Calculated properties

We ran BLYP on ZnCdHg3STe4 (Cm) and found that its energy of mixing from Cd2Hg3STe4 and Zn2Hg3STe4 in the Cm structure is 1.759 meV/atom.